Task: estimate the r²SCAN+rVV10 result for Ag3S2Se2Ta (Cmm2).
Answer: bulk over shear modulus 2.44, longitudinal sound speed 2.68 km/s, transverse sound speed 1.38 km/s, mean sound speed 1.54 km/s, Debye temperature 151 K and minimum lattice thermal conductivity 0.33 W/(m K)

Q: What does DFT (r2SCAN) give for AlLaMg (P-62m)?
A: The mean Bader charge (La) is 1.17 e, the mean Bader charge (Mg) is 1.23 e and the mean Bader charge (Al) is -2.40 e.

Q: What does r²SCAN+rVV10 give for K4Np3S8U (R-3m)?
A: The formation energy is -1.9 eV per atom.

Q: What does r²SCAN+rVV10 give for Ba2Sb3Sr3 (P63/mcm)?
A: The states at the Fermi level per eV per atom of its element (Ba 5d) is 0.11, the states at the Fermi level per eV per atom of its element (Sr 4d) is 0.18, the states at the Fermi level per eV per atom of its element (Sb 5s) is 0.004 and the states at the Fermi level per eV per atom of its element (Sb 5p) is 0.025.

Q: What does r²SCAN+U shifted to the HSE06 gap give for FeO6SrTe (C2)?
A: The calculated onset above band gap is 0.10 eV, the onset of direct absorption at 10 per μm is 1.90 eV and the efficiency of an ideal solar cell 0.5 μm thick by direct absorption is 20.7 %.

Task: estimate the r²SCAN+U result for FeZrF6 (P-1).
Answer: mean electron effective mass 9.80 electron masses

Task: estimate the DFT (r2SCAN) result for C5Ca4Co3 (P-1).
Answer: largest spin moment within a sphere 1.48 μB

Q: What does r²SCAN+rVV10 give for K2LaNpTe4 (P2/m)?
A: The net magnetic moment is 0.5 μB per atom.

Q: What does hybrid DFT (HSE06) give for C10H12N2OS2 (P-1)?
A: The calculated band gap is 3.1 eV.

Q: What does r²SCAN+rVV10 give for AuLaSnTe3 (P21/m)?
A: The nearest neighbours (Au–Te) is 2.83 Å, the nearest neighbours (Sn–Te) is 3.03 Å and the nearest neighbours (La–Te) is 3.26 Å.

Task: estimate the DFT (r2SCAN) result for Ag4SbSe (P4/mmm).
Answer: mean Bader charge (Ag) 0.16 e, mean Bader charge (Sb) 0.02 e and mean Bader charge (Se) -0.65 e

Q: What does DFT (r2SCAN) give for Au2InSc (P4/mmm)?
A: The reflectance (450 nm) is 51 %, the reflectance (550 nm) is 54 %, the reflectance (633 nm) is 61 % and the reflectance (650 nm) is 63 %.